| Crystal | Symmetry | Theory | Total magnetic moment per atom [μB per atom] |
|---|---|---|---|
| Cu3Ga | P6_3/mmc, no. 194 | revTPSS | 0.0 |